First-principles data

Within PBE against the same structure, lead tungsten oxide (space group I4_1/amd, tetragonal) (compare: structure) is found to have a PBE energy above the lower-lying structure in the trial's report of 20 meV atom⁻¹. LiO2Tl (space group I4_1/amd, tetragonal) (compare: structure) was studied in PBE against the same structure, where its PBE energy above the lower-lying structure in the trial's report equals 46 meV atom⁻¹. PtO2 (space group R-3m) (compare: structure) was studied in PBE against the same structure, where its PBE energy above the lower-lying structure in the trial's report equals 1 meV atom⁻¹. S6ScTb3 (space group R3, rhombohedral) (compare: structure) was studied in PBE against the same structure, where its PBE energy above the lower-lying structure in the trial's report equals 37 meV atom⁻¹. zinc hydroxide fluoride (space group P3m1, trigonal) (compare: structure) was studied in PBE against the same structure, where its PBE energy above the lower-lying structure in the trial's report equals 28 meV atom⁻¹. Within PBE against the same structure, FHoSe (space group P4/nmm, tetragonal) (compare: structure) is found to have a PBE energy above the lower-lying structure in the trial's report of 39 meV atom⁻¹. scandium(III) fluoride (space group Pm-3m, cubic) (compare: structure) was studied in PBE against the same structure, where its PBE energy above the lower-lying structure in the trial's report equals -110 meV atom⁻¹.